compound	symmetry	case	functional	remark	result
the reaction CH2CH* → C2H2* + H* on Cu(111)	-	-	RPBE//rev-vdW-DF2	not checked against measurements	reaction energy (each species adsorbed separately) 0.15 eV
Si(110):H (1 H per top Si)	-	etch step (*Si)(*SiH)SiF2 → the surface without it + SiF2(g) (SiF2 leaving; once the site has reacted with 1 HF), cell area 1.25 nm²	transition-state theory on r²SCAN+rVV10	this method missed its lab check on barriers	log10 of the rate constant of crossing the barrier in s⁻¹ (25 °C) -22.6; log10 of the rate constant of crossing the barrier in s⁻¹ (250 °C) -6.9; log10 of the rate constant of crossing the barrier in s⁻¹ (600 °C) 1.4
intermetallic Hf2Hg	I4/mmm	cell and coordinates from the r²SCAN meta-GGA	r²SCAN with spin–orbit coupling	the lattice has imaginary phonons at 295 K in one or more functionals	ballistic conductance per area (across the (001) plane) 0.358 ×10¹⁵ S/m²; ballistic conductance per area (across the (100) plane) 0.538 ×10¹⁵ S/m²; ballistic conductance per area (across the (110) plane) 0.576 ×10¹⁵ S/m²; ballistic conductance per area (across the (101) plane) 0.526 ×10¹⁵ S/m²; ballistic conductance per area (across the (111) plane) 0.568 ×10¹⁵ S/m²
the reaction CH3C(C)CH2* + O* → CH3C(C)CH* + OH* on Mo(110)	-	-	RPBE//rev-vdW-DF2	not checked against measurements	reaction energy (each species adsorbed separately) 0.63 eV
the reaction Sc(C2H5)I2* → ScI2* + C2H5* on Al/Sc-terminated Al3Sc(111)	-	-	rev-vdW-DF2	-	Sc-C distance in the transition state (breaking bond) 2.95 Å; magnitude of the transition state's imaginary frequency (rigid slab) 92 cm-1; net Bader charge on the adsorbate in the transition state -0.56 e; zero-point correction to the forward barrier -0.03 eV
clean monoclinic HfO2(-111) surface	-	O atom (in HO2; bonded to O, and to 2 Hf of the surface) of reacted H2O2 (split into HO2 (on Hf) and H (on O)), adsorbed at an areal density of 0.76/nm²	PBEsol ΔSCF on r²SCAN+rVV10 geometries	its lab check passed, but had no case like this; other products may be lower; less sure, as electrons probably drifted into a level that the hole pulls down	core-level O 1s binding energy (from the vacuum level of the adsorbate-free surface, calibrated to one measured line) 537.45 eV; core-level O 1s binding-energy shift (relative to the substrate's own line) 1.80 eV
reaction Co(acac)3* → Co(CH3C(O)CHC(CH2)O)(acac)2* + H* on Al/Co-terminated CoAl(110)	-	acac: acetylacetonate	harmonic transition-state theory on r²SCAN+rVV10//rev-vdW-DF2	the same calculation in rev-vdW-DF2 missed its lab check on barriers; the slab's lower magnetic state isn't used	log10 of the forward rate constant in s⁻¹ (200 °C) 11.6; log10 of the forward rate constant in s⁻¹ (300 °C) 11.8; log10 of the forward rate constant in s⁻¹ (400 °C) 11.9; log10 of the reaction probability per collision from the gas (300 °C) 0.0
gaseous VEtCl3	-	-	ωB97M-V//PBE0-D3(BJ)	-	ground-state spin multiplicity 2
bare (100) face of MgO	-	surface Mg atom (bonded to 5 O, and to O of the adsorbate; level with the adsorbate-free surface's top heavy atom) beside intact adsorbed H2O, adsorbed at an areal density of 0.71/nm²	HSE06 ΔSCF on r²SCAN+rVV10 geometries	its calibration, in a metal, may not carry over	core-level Mg 2p3/2 binding energy (from the vacuum level of the adsorbate-free surface, calibrated to one measured line) 53.79 eV
Ru	P63/mmc	under [0001] uniaxial tensile stress	r2SCAN meta-GGA	-	distance between the Ru-Ru neighbours that the load stretches most (at 0% tensile strain) 2.641 Å; distance between the Ru-Ru neighbours that the load stretches most (at 1% tensile strain) 2.656 Å; distance between the Ru-Ru neighbours that the load stretches most (at 2.5% tensile strain) 2.679 Å; distance between the Ru-Ru neighbours that the load stretches most (at 5% tensile strain) 2.719 Å
initially bare (110) surface of rutile SnO2 after exchanging 1.6 oxygen atoms per square nanometer for 2 chlorine atoms apiece	-	reaction O(surface) + 2 HCl(g) → 2 Cl(surface) + H2O(g), 1.29 nm² supercell	r²SCAN+rVV10	not checked against measurements; sensitive to the slab's thickness	mean reaction energy (from zero up to this coverage) -2.36 eV; mean reaction energy (from 0.8 per nm² up to this coverage) -2.38 eV
4H-SiC(0001), with one H on each top Si atom, after replacing 9.2 H per nm² by F	-	reaction H(surface) + 1/2 F2(g) → F(surface) + 1/2 H2(g), 0.98 nm² supercell	r²SCAN+rVV10	this method missed its lab check on metals; a rebuilt layer, which a real surface needn't reach; on the hexagonally stacked one of this polytype's two terraces	mean reaction energy (from zero up to this coverage) -4.20 eV
a-SiOC (9 at.% C, H-free, Si42C10O64 supercell)	-	one HCl molecule, static structure, most stable location in one simulation box, center-to-nearest-atom distance in undisturbed glass: 3.26 Å, shortest contact: H···O 2.03 Å	r²SCAN+rVV10	the glass is a bond-switching model; for the intact gas, which may also react with the glass	harmonic wavenumber of the guest with the glass held still (highest mode) 2780 cm-1; harmonic wavenumber of the guest with the glass held still (2nd highest mode) 400 cm-1; harmonic wavenumber of the guest with the glass held still (3rd highest mode) 300 cm-1; harmonic wavenumber of the guest with the glass held still (4th highest mode) 80 cm-1; harmonic wavenumber of the guest with the glass held still (5th highest mode) 60 cm-1; harmonic wavenumber of the guest with the glass held still (6th highest mode) 50 cm-1
MoS2 multilayer (N = 4) with the atomic-plane sequence AbA CaC AbA BcB	-	registry given bottom first, anions in caps	rev-vdW-DF2	not checked against measurements	valence band maximum relative to the vacuum above -5.621 eV; conduction band minimum relative to the vacuum above -4.637 eV
amorphous mixed oxide of indium, gallium and zinc in the atomic proportions 1:1:4	-	O atom (neighbours Zn at 1.93 Å (which has 2 O), Zn at 2.05 Å (4 O), In at 2.14 Å (5 O), In at 2.15 Å (5 O); 3.14 Å from the defect) at an O vacancy (charge 0; the missing O was bonded to 1 In and 3 Zn; nearest metals Zn at 1.5 Å, Zn at 1.7 Å, Zn at 1.8 Å, In at 2.3 Å and Zn at 3.3 Å)	LAK with a full core hole on r²SCAN geometries	such values missed their lab check; a learned potential made the glass	shift of the onset of the O K-edge absorption (relative to the same atom without the defect) 0.16 eV; shift of the centroid of the O K-edge absorption (relative to the same atom without the defect) 0.13 eV
low-density amorphous InGaZnO4 (4.75 g/cm³)	-	O atom (bonded to 1 In, 1 Ga and 1 Zn; 2.31 Å from the defect) at interstitial H (charge +1; as a hydroxyl; nearest metals Zn at 2.4 Å, Ga at 2.5 Å, Ga at 2.6 Å, In at 2.8 Å and In at 3.0 Å)	r2SCAN meta-GGA	such values missed their lab check; a learned potential made the glass; includes a lasting rearrangement of the glass	quadrupole coupling C_Q of ¹⁷O 5.74 MHz; field-gradient asymmetry η 0.28
the reaction Me-amd* → CH3CNCH3* + CH3N* on Al-terminated θ-CuAl2(001)	-	Me-amd: N,N'-dimethylacetamidinate	rev-vdW-DF2	not checked against measurements	reaction energy (each species adsorbed separately) -0.58 eV
amorphous GaZnO_x (Ga/Zn = 5/1)	-	O atom (neighbours Ga at 1.84 Å (which has 4 O), Ga at 1.89 Å (3 O), Ga at 1.94 Å (5 O); 2.78 Å from the defect) at an O vacancy (charge +1; the missing O was bonded to 3 Ga; nearest metals Ga at 1.6 Å, Ga at 2.3 Å, Ga at 2.5 Å, Ga at 2.9 Å and Ga at 3.3 Å)	HSE06 on r²SCAN geometries	not checked against measurements; a learned potential made the glass; it may ionize in a larger cell; this form is never the stable one in HSE06	isotropic ¹⁷O hyperfine coupling -73.7 MHz; principal ¹⁷O hyperfine value (smallest in size) -67.2 MHz; principal ¹⁷O hyperfine value (middle in size) -67.7 MHz; principal ¹⁷O hyperfine value (largest in size) -86.3 MHz
SO2 adsorbed on the α-cristobalite SiO2 (101) surface with 2.4 OSiMe3 nm⁻² and 2.4 OH nm⁻²	-	non-dissociative adsorption, θ = 0.61 nm⁻²	RPBE-D3//r²SCAN+rVV10	not checked against measurements; distant slab atoms move, so it may depend on the cell's size; one of several forms of this termination; at best metastable, as a reacted form is lower in r2SCAN+rVV10	adsorption energy (negative if bound) -0.39 eV
bare Pt(111) surface	-	one impact of a neutral 6.8 eV Xe atom, θi = 45° from the normal, impact parameters b1 = 1.37 Å and b2 = 0.74 Å (both top-layer Pt), Ts = 0 K, depth = 0 at the topmost host atom, negative above	r²SCAN molecular dynamics	one trajectory, not a mean	gain in potential energy (at 1.3 fs) -0.06 eV; gain in potential energy (at 24 fs) -0.10 eV; gain in potential energy (at 44.4 fs) -0.11 eV; gain in potential energy (at 64.9 fs) -0.01 eV; gain in potential energy (at 85.6 fs) 0.37 eV; gain in potential energy (at 107.9 fs) 2.23 eV
gas-phase dissociative ionization e⁻ + AlMe(SMe) → Al(SMe) + CH3⁺ + 2 e⁻	-	-	B2GP-PLYP-D3(BJ)//ωB97X-D3(BJ)	not checked against measurements	thermochemical threshold energy at 0 K 11.48 eV
aqueous [Cu(HPO4)(H2O)4]	-	square pyramidal, doublet, ligand bound by 1 phosphoryl O, protonated at phosphoryl O; ligand, in any protonation state: phosphate	B3LYP-D4/C-PCM with 12 explicit outer waters	-	mean bond length from Cu to the ligand's phosphoryl O 1.941 Å; mean bond length from Cu to water 2.097 Å; number of hydrogen bonds donated to the outer waters 7; number of hydrogen bonds accepted from the outer waters 6
gas-phase reaction La(OtBu)3 → La(OH)(OtBu)2 + Me2C=CH2	-	-	transition-state theory on PBE0-D3(BJ)	not checked against measurements	log10 of the high-pressure rate constant in s⁻¹ (200 °C) -16.2; log10 of the high-pressure rate constant in s⁻¹ (300 °C) -10.9; log10 of the high-pressure rate constant in s⁻¹ (400 °C) -7.3
amorphous Si3N4 with surface densities of 4.3 NH2 and 4.3 NH per nm²	-	tetrakis(dimethylamido)hafnium adsorbed on a full inhibitor layer of pivalic acid (bound by tBuCOOH + NH2* → C5H9O2* + NH3; 3.4 per nm²), less one molecule per cell,, surface cell area 1.16 nm²	transition-state theory on HSE06-D3(BJ)//r²SCAN+rVV10	not checked against measurements; one patch of a glass that a learned potential made; the slab has a lower form; with estimated vibrations	Arrhenius activation energy of molecular desorption (250 °C) 0.72 eV; log10 of the rate constant of molecular desorption in s⁻¹ (150 °C) 10.5; log10 of the rate constant of molecular desorption in s⁻¹ (250 °C) 12.2
amorphous mixed oxide of indium, gallium and zinc in the atomic proportions 5:1:6	-	O atom (bonded to 1 In and 3 Zn; 3.24 Å from the defect) at interstitial H (charge -1; as a hydroxyl; nearest metals In at 2.5 Å, In at 2.6 Å, Zn at 2.6 Å, Zn at 2.7 Å and In at 2.9 Å)	r2SCAN meta-GGA	not checked against measurements; a learned potential made the glass; it may ionize in a larger cell; metals trap two of the electrons, and in HSE06 such forms are almost never as stable as charge +1; includes a lasting rearrangement of the glass; without the cell's charged background, about 0.2 eV higher per unit of positive charge; with the core hole its sign may differ	initial-state O 1s binding-energy shift (relative to its element's mean in the defect-free film) 0.23 eV; initial-state O 1s binding-energy shift (relative to the same atom without the defect) -0.18 eV
gaseous RuCpH⁻	-	doublet, anion of: (cyclopentadienyl)hydridoruthenium	PBE0-D3(BJ)//ωB97X-D3(BJ)	a ground state's spin is unsure	electronic energy of the quartet relative to the doublet 0.03 eV
gas-phase reaction Al(iPr-amd)(C2H5)2 → AlH(iPr-amd)(C2H5) + C2H4	-	iPr-amd: N,N'-diisopropylacetamidinate	transition-state theory on ωB97M-V//PBE0-D3(BJ) with Lindemann falloff	this method missed its lab check on main-group rates	log10 of the rate constant in s⁻¹ (300 °C, in 100 Pa of N2) -7.0
indium arsenide InAs	F-43m	C solute atom at an In lattice site, coherent TB on (111),, rotation-type twin, total supercell charge +1	r2SCAN meta-GGA	-	Bader charge of C (on the site nearest the fault plane) -0.80 e; distance from C to its nearest atom (on the site nearest the fault plane) 2.113 Å; Bader charge of C (far from the fault) -0.80 e; distance from C to its nearest atom (far from the fault) 2.112 Å
amorphous InGaO_x (In/Ga = 1/1)	-	In atom (with a share of the trapped electrons; neighbours O at 2.24, 2.30, 2.51 and 2.54 Å; nearest metal Ga at 3.23 Å; 3.88 Å from the defect) at interstitial H (charge -1; as a hydroxyl; nearest metals Ga at 2.4 Å, In at 2.6 Å, In at 2.7 Å, Ga at 2.8 Å and Ga at 2.9 Å)	HSE06 ΔSCF on r²SCAN geometries	not checked against measurements; a learned potential made the glass; the structure isn't a minimum in HSE06; metals trap two of the electrons, and in HSE06 such forms are almost never as stable as charge +1; includes a lasting rearrangement of the glass; without the cell's charged background, about 0.2 eV higher per unit of positive charge	core-level In 3d binding-energy shift (relative to its element's mean in the defect-free film) -0.30 eV
removal of one neutral chlorine atom from InFCl2⁺ in vacuum to leave InFCl⁺	-	-	ωB97M-V//ωB97X-D3(BJ)	not checked against measurements	dissociation energy at 0 K 0.80 eV
substitutional aluminum on an tungsten site in a-WSi2	-	mean across local environments, one per site	r2SCAN meta-GGA	a learned potential made the glass	Bader charge of Al 1.95 e; Bader volume of Al 6.1 Å³; magnetic moment of Al 0.0 μB; distance from Al to its nearest atom 2.52 Å
Co(0001) with adsorbed CHCHCH2O	-	-	r²SCAN+rVV10//rev-vdW-DF2	the same calculation in rev-vdW-DF2 missed its lab check	formation energy (against CH4(g), H2O(g) and H2(g)) 3.34 eV